Calculated properties

Calculations on HfCl₄* → HfCl₃* + Cl* on Hf/N-terminated HfN(100) with rev-vdW-DF2 (remark: the program warned about an electronic state) yield a Hf-Cl separation at the saddle point for the dissociating bond of 3.70 angstrom, a magnitude of the imaginary vibrational wavenumber at the saddle point, slab kept rigid of 74 1/cm, a net adsorbate charge at the transition state from Bader analysis of -1.20 e and a ΔZPE‡ (forward) of -0.02 eV.